Computed values

Ge2Si (C2/m) by GGA-PBEsol -> a-axis length 13.12 Å, b-axis lattice constant 3.963 Å, c lattice constant 5.594 Å, ρ_calc 4.375 g cm⁻³, ⟨dNN⟩ 2.390 Å, lattice angle β of the conventional cell 115.2 °
ZrNb7 (P2/m), -2.25% biaxial strain in the (100) plane by ADP (force field) -> volume 18 Å³/atom
SiAsCl (Ima2), at 1 GPa by PBE+D3(BJ) -> d_max from Cl to its first coordination shell 2.348 Å, change in cell volume -6.873 %
cupric oxide, two-dimensional structure, on the lattice of SnO by GGA-PBEsol -> workfunction 5.0 eV
NaBaTiBiO6 (F-43m), at 12 GPa by LDA -> volume 12 Å³/atom
MnFe2Co (Pmmm) by SCAN -> total magnetic moment per atom 2.3 μ_B/atom
HfTa3O8 (P4/mmm) by SevenNet-0 (machine-learned potential) (remark: without LO-TO splitting) -> highest optical phonon frequency at Γ 567 cm⁻¹
hcp silver (P63/mmc) by GGA-PBEsol -> electronic density of states near the Fermi level (within about 0.2 eV) 0.281 states/eV per atom, Fermi velocity averaged over the Fermi surface 13.28 10⁵ m/s